| Compound | Symmetry | System | Method | Result |
|---|---|---|---|---|
| Ti3Nb2C2N3 | #139 | O incorporated on the N sublattice (next to 2 Nb and 4 Ti), sublattice concentration 1/15 | HSE06 | DOS within ~0.4 eV of E_F 0.300 states/eV per atom |
| famatinite-type Cu3AsSe4 | - | W incorporated on the Cu sublattice (site 2 of 2), sublattice concentration 1/12 | LDA | DOS within ~0.4 eV of E_F 0.391 states/eV per atom |
| Mg12InSn3 | #123 | neutral Sn antisite on the Mg site (site 3 of 5), supercell of 32 atoms | rMS-RPBEl | DOS within ~0.4 eV of E_F 0.362 states/eV per atom |
| Zr6BI12 | #148 | neutral Zr antisite on the I site (3-fold site), supercell of 38 atoms | PBEsol | DOS within ~0.4 eV of E_F 0.325 states/eV per atom |
| IrCo14Ni | #123 | - | r²SCAN | DOS within ~0.4 eV of E_F 0.805 states/eV per atom; spin polarization near the Fermi level -65.47 %; largest on-site spin moment 2.001 μB |
| HfTa5Ag2 | #115 | - | PBEsol | DOS within ~0.4 eV of E_F 1.006 states/eV per atom; alloy formation enthalpy from the Pm-3n parent compounds Ta3Ag and Hf3Ag -4.252 meV atom⁻¹ |
| VWRu6 | #187 | - | AM05 | DOS within ~0.4 eV of E_F 1.159 states/eV per atom |
| Nb6FeRh | Pm-3 | neutral Fe-on-Rh antisite, 32-atom cell | PBEsol | DOS within ~0.4 eV of E_F 0.870 states/eV per atom |
| HfTiP | P31m | neutral P vacancy (next to 6 Hf and 3 Ti), 27-atom cell | HSE06 | DOS within ~0.4 eV of E_F 0.473 states/eV per atom |
| Y2IrNi | #225 | Ca incorporated on the Y sublattice, sublattice concentration 1/16 | HISS | DOS within ~0.4 eV of E_F 0.386 states/eV per atom |
| Sc4GeAsTe2 | P2/m | neutral Ge vacancy, 32-atom cell | LDA | DOS within ~0.4 eV of E_F 0.452 states/eV per atom |
| Sr2Pt4Ga3Sb | #115 | neutral Pt-site vacancy (site 1 of 3), supercell of 30 atoms | PBEsol | DOS within ~0.4 eV of E_F 0.404 states/eV per atom |